{"compound": "ScRh2In intermetallic", "space_group": "P63/mmc, no. 194", "system": "(11-20) slab", "method": "r2SCAN", "work function [eV]": 4.34}